DFT results

compound  system  method  remark  result
α-cristobalite SiO2(101) with 4.9 single silanols per nm²  C atom (in C9H23HfN2O; bonded to 3 H and C; one of 4 alike) of the adsorbed product of the step O-Hf(NEtMe)3* + iPrOH → O-Hf(NEtMe)2(OiPr)* + HNEtMe (earlier: Hf(NEtMe)4 binds at O-H and loses NEtMe as HNEtMe), coverage 0.61 per nm²  HSE06 ΔSCF on r²SCAN+rVV10 geometries  not checked against measurements; the product may have lower forms  core-level C 1s binding-energy shift (relative to C bonded to 3 H and C in gaseous iPrOH) -0.66 eV
Ru(0001), with a quarter layer of O in hcp hollows (2×2)  C atom (bonded to 2 H, C and S) of intact adsorbed BuSH, coverage 0.99 per nm²  RPBE ΔSCF on r²SCAN+rVV10 geometries  not checked against measurements  core-level C 1s binding-energy shift (relative to C bonded to 2 H, C and S in gaseous BuSH, after adding the adsorbate-free surface's work function) -1.30 eV